DFT results

An O atom (bonded to 1 In, 1 Ga and 2 Zn; to 1 In, 1 Ga and 1 Zn without the defect; 3.73 Å from the defect) at an O vacancy holding two H (charge 0; as two H on metals; the missing O was bonded to 2 In, 1 Ga and 1 Zn; nearest metals Ga at 1.7 Å, Zn at 2.0 Å, In at 2.2 Å, In at 2.6 Å and Zn at 3.3 Å) in amorphous InGaZnO₄ quenched at 3 K/ps was studied in r²SCAN (remark: not checked against measurements; a learned potential made the glass; with the core hole its sign may differ), where its initial-state O 1s core-level shift (CLS) from the mean O binding energy in the defect-free film equals 0.60 eV and its initial-state chemical shift of the O 1s XPS binding energy from the same atom's defect-free value equals 0.48 eV.